Simulation summary

PET-OMat-S (machine-learned potential) gives NiCuRu (P3m1) a lowest optical phonon at the zone centre (negative if imaginary) of 108.4 cm⁻¹.
MEAM (force field) gives α-titanium (under 15 GPa pressure) a lowest optical phonon at the zone centre (negative if imaginary) of 183.9 cm⁻¹.